Within r2SCAN meta-GGA, Ga2IrRu (P4/mmm, no. 123) is found to have a quadrupole coupling size (Ir) of 130 MHz and a highest NQR line (Ir) of 64.9 MHz.
RuIr2 (I4/mmm) was studied in r2SCAN meta-GGA, where its quadrupole coupling size (Ir) equals 38.6 MHz and its highest NQR line (Ir) equals 19.3 MHz.
Bi4Au2Ba (P42/mnm, no. 136) was studied in r²SCAN+rVV10, where its quadrupole coupling size (Au) equals 18.5 MHz and its highest NQR line (Au) equals 10.4 MHz.
Within r²SCAN+rVV10, ordered Mg0.5Hg0.5Se (Pna21, no. 33) is found to have a quadrupole coupling size (Hg) of 9.14 MHz and a highest NQR line (Hg) of 4.90 MHz.
Ba6Rh2PdAu (R3) was studied in r2SCAN meta-GGA, where its quadrupole coupling size (Au) equals 159 MHz and its highest NQR line (Au) equals 79.3 MHz.
Within r2SCAN meta-GGA, Pt2IrHf (P4/mmm, no. 123) is found to have a quadrupole coupling size (Ir) of 104 MHz, a highest NQR line (Ir) of 51.9 MHz, a field gradient Vzz (Pt) of 5.20 ×10²¹ V/m² and a field gradient's asymmetry (Pt) of 0.56.
Within r2SCAN meta-GGA, NiLa2Ba (R3m, no. 160) is found to have a quadrupole coupling size (Ni) of 4.59 MHz and a highest NQR line (Ni) of 2.30 MHz.
CoIrPt14 (Amm2) was studied in r2SCAN meta-GGA, where its quadrupole coupling size (Ir) equals 49.8 MHz and its highest NQR line (Ir) equals 27.5 MHz.
Within r²SCAN+U, Mn3HgO7 (R-3, no. 148) is found to have a quadrupole coupling size (Mn) of 13.8 MHz and a highest NQR line (Mn) of 3.71 MHz.
Ca2Pt3AuZn4 (P-4m2) was studied in r2SCAN meta-GGA, where its quadrupole coupling size (Au) equals 280 MHz and its highest NQR line (Au) equals 140 MHz.
Within r²SCAN+rVV10, C17H11Cl2CuHgN5 (P-1, no. 2) is found to have a quadrupole coupling size (Hg) of 822 MHz and a highest NQR line (Hg) of 412 MHz.
Au2Pd5Ni (Pbam, no. 55) was studied in r2SCAN meta-GGA, where its quadrupole coupling size (Au) equals 54.8 MHz and its highest NQR line (Au) equals 27.4 MHz.
Within r2SCAN meta-GGA, AlGa2Ca8 (C2/m, no. 12) is found to have a quadrupole coupling size (Al) of 3.79 MHz and a highest NQR line (Al) of 1.11 MHz.
Within r²SCAN+rVV10, UAu2CsI8 (C2/m, no. 12) is found to have a quadrupole coupling size (Au) of 449 MHz and a highest NQR line (Au) of 225 MHz.
Mn2VTi3 (P4/mmm, no. 123) was studied in r2SCAN meta-GGA, where its quadrupole coupling size (Mn) equals 12.6 MHz and its highest NQR line (Mn) equals 3.79 MHz.
CaNiN (P4/mmm) was studied in r2SCAN meta-GGA, where its quadrupole coupling size (Ni) equals 10.1 MHz, its highest NQR line (Ni) equals 5.03 MHz, its field gradient Vzz (N) equals -1.97 ×10²¹ V/m², its field gradient's asymmetry (N) equals 0.00, its quadrupole coupling size (N) equals 0.975 MHz and its highest NQR line (N) equals 0.731 MHz.